First-principles data

formula & space group & method & remark & mean electron mass [electron masses] \\
\hline
ordered MgS0.6Se0.2Te0.2 & R3m, rhombohedral & r2SCAN+D3(BJ)-ATM & - & 0.26 \\
ordered PbCdS0.5Se1.5 & Pm, monoclinic & rev-vdW-DF2 & doubtful & 0.20 \\